Calculated properties

1. In2GaSe3, sheet, +1% uniaxial strain along a shortest lattice vector, other dimensions held: PBEsol harmonic mean of the directional hole effective masses 3.111 m_e, strain energy Es 0.556 meV per atom, uniaxial stress as force per unit width (positive for tension) 0.590 N/m
2. CoZnOTe (R3m), +1% biaxial strain in the (0001) plane, other dimensions held: PBE density of states N(E) averaged over approximately EF ± 0.2 eV 0.538 states/eV per atom, mean Fermi velocity ⟨vF⟩ 2.264 10⁵ m/s, strain energy Es 1.982 meV per atom, average in-plane stress (tensile positive) 1.910 GPa